r²SCAN+U gives CrPa(PO$_4$)$_2$ (C2/m, No. 12) an electron DOS mass m$_{de}$ of 13 mₑ, an effective density of states in the conduction band at 300 K of 1.2e+21 per cm³, a separation between the lowest conduction band and the next one of the same spin of 0.20 eV, a separation between the spin-up and spin-down conduction band minima of 0.49 eV, a hole effective mass of 17 mₑ and a density-of-states mass m$_d$* for holes of 17 mₑ.
DFT-r2SCAN predicts that TlLa(SO$_4$)$_2$ (R-3m, No. 166) has an electron DOS mass m$_{de}$ of 48 mₑ, an effective density of states in the conduction band at 300 K of 8.4e+21 per cm³, a gap to the next-higher conduction band of 0.00 eV, a hole effective mass of 2.9 mₑ, a density-of-states mass m$_d$* for holes of 4.3 mₑ and an effective valence band density of states (300 K) of 2.2e+20 per cm³.
DFT-r2SCAN gives SrAs2O6 (C2/c) an electron DOS mass m$_{de}$ of 0.48 mₑ, an effective density of states in the conduction band at 300 K of 8.4e+18 per cm³, a gap to the next-higher conduction band of 1.51 eV, a hole effective mass of 2.2 mₑ, a density-of-states mass m$_d$* for holes of 3.6 mₑ and an effective valence band density of states (300 K) of 1.7e+20 per cm³.
r²SCAN+U gives Mg$_2$VWO$_6$ (P2$_1$/c, No. 14) an electron DOS mass m$_{de}$ of 3.4 mₑ, an effective density of states in the conduction band at 300 K of 1.5e+20 per cm³, a separation between the lowest conduction band and the next one of the same spin of 0.31 eV, a hole effective mass of 3.3 mₑ, a density-of-states mass m$_d$* for holes of 7.1 mₑ and an effective valence band density of states (300 K) of 4.7e+20 per cm³.
r²SCAN+rVV10 predicts that FrIn$_3$Br$_8$ (P-3m1, No. 164) has an electron DOS mass m$_{de}$ of 0.50 mₑ, an effective density of states in the conduction band at 300 K of 8.9e+18 per cm³, a gap to the next-higher conduction band of 1.28 eV, a hole effective mass of 3.7 mₑ, a density-of-states mass m$_d$* for holes of 4.9 mₑ and an effective valence band density of states (300 K) of 2.7e+20 per cm³.
DFT-r2SCAN gives AgAuF6 (R-3) an electron DOS mass m$_{de}$ of 4.3 mₑ, an effective density of states in the conduction band at 300 K of 2.3e+20 per cm³, a gap to the next-higher conduction band of 1.03 eV, a hole effective mass of 0.72 mₑ, a density-of-states mass m$_d$* for holes of 5.4 mₑ and an effective valence band density of states (300 K) of 3.1e+20 per cm³.
r²SCAN+rVV10 gives FrK$_2$Cu$_3$As$_2$ (R-3m, No. 166) an electron DOS mass m$_{de}$ of 0.35 mₑ, an effective density of states in the conduction band at 300 K of 5.2e+18 per cm³, a gap to the next-higher conduction band of 0.60 eV, a hole effective mass of 0.99 mₑ, a density-of-states mass m$_d$* for holes of 2.1 mₑ and an effective valence band density of states (300 K) of 7.4e+19 per cm³.
r²SCAN+rVV10 gives Cs$_3$Sc$_3$TiS$_8$ (R-3m, No. 166) an electron DOS mass m$_{de}$ of 1.0 mₑ, an effective density of states in the conduction band at 300 K of 2.6e+19 per cm³, a gap to the next-higher conduction band of 0.10 eV, a hole effective mass of 0.69 mₑ, a density-of-states mass m$_d$* for holes of 1.9 mₑ and an effective valence band density of states (300 K) of 6.6e+19 per cm³.
r²SCAN+rVV10 gives Sr(SH)$_2$ (P-3m1, No. 164) an electron DOS mass m$_{de}$ of 1.5 mₑ, an effective density of states in the conduction band at 300 K of 4.5e+19 per cm³, a gap to the next-higher conduction band of 1.69 eV, a hole effective mass of 1.3 mₑ, a density-of-states mass m$_d$* for holes of 2.9 mₑ and an effective valence band density of states (300 K) of 1.2e+20 per cm³.
r²SCAN+U predicts that NiScF6 (R-3) has an electron DOS mass m$_{de}$ of 12 mₑ, an effective density of states in the conduction band at 300 K of 1e+21 per cm³, a separation between the lowest conduction band and the next one of the same spin of 1.50 eV, a hole effective mass of 5.0 mₑ, a density-of-states mass m$_d$* for holes of 9.2 mₑ and an effective valence band density of states (300 K) of 7.1e+20 per cm³.
DFT-r2SCAN gives Sr$_3$LaCu$_4$O$_8$ (Pmc2$_1$, No. 26) an electron DOS mass m$_{de}$ of 1.0 mₑ, an effective density of states in the conduction band at 300 K of 2.6e+19 per cm³, a separation between the lowest conduction band and the next one of the same spin of 0.36 eV, a hole effective mass of 0.47 mₑ, a density-of-states mass m$_d$* for holes of 0.90 mₑ and an effective valence band density of states (300 K) of 2.1e+19 per cm³.
r²SCAN+rVV10 gives K$_2$BeGeSe$_4$ (I-4, No. 82) an electron DOS mass m$_{de}$ of 4.8 mₑ, an effective density of states in the conduction band at 300 K of 2.6e+20 per cm³, a gap to the next-higher conduction band of 1.37 eV, a hole effective mass of 0.71 mₑ, a density-of-states mass m$_d$* for holes of 0.71 mₑ and an effective valence band density of states (300 K) of 1.5e+19 per cm³.
r²SCAN+rVV10 predicts that Li3PmTm2Te6 (C2/m) has an electron DOS mass m$_{de}$ of 1.1 mₑ, an effective density of states in the conduction band at 300 K of 2.8e+19 per cm³, a gap to the next-higher conduction band of 0.38 eV, a hole effective mass of 0.58 mₑ, a density-of-states mass m$_d$* for holes of 1.6 mₑ and an effective valence band density of states (300 K) of 5.2e+19 per cm³.
r²SCAN+U predicts that CsRb$_2$Mo$_3$F$_{12}$ (R-3m, No. 166) has an electron DOS mass m$_{de}$ of 8.3 mₑ, an effective density of states in the conduction band at 300 K of 6e+20 per cm³, a separation between the lowest conduction band and the next one of the same spin of 0.00 eV, a separation between the spin-up and spin-down conduction band minima of 0.28 eV, a hole effective mass of 7.6 mₑ and a density-of-states mass m$_d$* for holes of 13 mₑ.
r²SCAN+rVV10 gives Sr$_4$N$_2$AtBr (R-3m, No. 166) an electron DOS mass m$_{de}$ of 0.51 mₑ, an effective density of states in the conduction band at 300 K of 9.2e+18 per cm³, a gap to the next-higher conduction band of 0.49 eV, a hole effective mass of 12 mₑ, a density-of-states mass m$_d$* for holes of 24 mₑ and an effective valence band density of states (300 K) of 2.9e+21 per cm³.
r²SCAN+rVV10 predicts that Na$_2$TlSbS$_4$ (P-42$_1$c, No. 114) has an electron DOS mass m$_{de}$ of 5.4 mₑ, an effective density of states in the conduction band at 300 K of 3.2e+20 per cm³, a gap to the next-higher conduction band of 0.00 eV, a hole effective mass of 1.4 mₑ, a density-of-states mass m$_d$* for holes of 3.3 mₑ and an effective valence band density of states (300 K) of 1.5e+20 per cm³.
DFT-r2SCAN gives Fr$_2$LiAsO$_4$ (Cmc2$_1$, No. 36) an electron DOS mass m$_{de}$ of 0.36 mₑ, an effective density of states in the conduction band at 300 K of 5.3e+18 per cm³, a gap to the next-higher conduction band of 1.89 eV, a hole effective mass of 6.1 mₑ, a density-of-states mass m$_d$* for holes of 9.5 mₑ and an effective valence band density of states (300 K) of 7.3e+20 per cm³.
DFT-r2SCAN gives strontium yttrium oxide (Cmcm, No. 63) an electron DOS mass m$_{de}$ of 0.79 mₑ, an effective density of states in the conduction band at 300 K of 1.8e+19 per cm³, a gap to the next-higher conduction band of 0.24 eV, a hole effective mass of 3.0 mₑ, a density-of-states mass m$_d$* for holes of 6.8 mₑ and an effective valence band density of states (300 K) of 4.4e+20 per cm³.
r²SCAN+rVV10 gives Si5H8Cl4 (I-4) an electron DOS mass m$_{de}$ of 0.95 mₑ, an effective density of states in the conduction band at 300 K of 2.3e+19 per cm³, a gap to the next-higher conduction band of 0.81 eV, a hole effective mass of 1.4 mₑ, a density-of-states mass m$_d$* for holes of 3.6 mₑ and an effective valence band density of states (300 K) of 1.7e+20 per cm³.
DFT-r2SCAN predicts that KLi$_3$B$_4$O$_8$ (R-3, No. 148) has an electron DOS mass m$_{de}$ of 0.76 mₑ, an effective density of states in the conduction band at 300 K of 1.6e+19 per cm³, a gap to the next-higher conduction band of 1.06 eV, a hole effective mass of 12 mₑ, a density-of-states mass m$_d$* for holes of 12 mₑ and an effective valence band density of states (300 K) of 1.1e+21 per cm³.
DFT-r2SCAN predicts that Ra$_2$ZnF$_6$ (I4/mmm, No. 139) has an electron DOS mass m$_{de}$ of 0.49 mₑ, an effective density of states in the conduction band at 300 K of 8.5e+18 per cm³, a gap to the next-higher conduction band of 2.03 eV, a hole effective mass of 5.1 mₑ, a density-of-states mass m$_d$* for holes of 8.9 mₑ and an effective valence band density of states (300 K) of 6.6e+20 per cm³.
r²SCAN+rVV10 predicts that C$_{20}$H$_{10}$F$_{10}$ (P-1, No. 2) has an electron DOS mass m$_{de}$ of 9.5 mₑ, an effective density of states in the conduction band at 300 K of 7.4e+20 per cm³, a gap to the next-higher conduction band of 2.10 eV, a hole effective mass of 2.5 mₑ, a density-of-states mass m$_d$* for holes of 4.9 mₑ and an effective valence band density of states (300 K) of 2.7e+20 per cm³.
DFT-r2SCAN gives Ba2LuAg5S6 (C2/m) an electron DOS mass m$_{de}$ of 0.57 mₑ, an effective density of states in the conduction band at 300 K of 1.1e+19 per cm³, a gap to the next-higher conduction band of 0.58 eV, a hole effective mass of 1.0 mₑ, a density-of-states mass m$_d$* for holes of 1.1 mₑ and an effective valence band density of states (300 K) of 2.9e+19 per cm³.
DFT-r2SCAN gives Tl$_2$BiNpO$_6$ (Fm-3m, No. 225) an electron DOS mass m$_{de}$ of 28 mₑ, an effective density of states in the conduction band at 300 K of 3.8e+21 per cm³, a gap to the next-higher conduction band of 0.75 eV, a hole effective mass of 1.9 mₑ, a density-of-states mass m$_d$* for holes of 5.2 mₑ and an effective valence band density of states (300 K) of 3e+20 per cm³.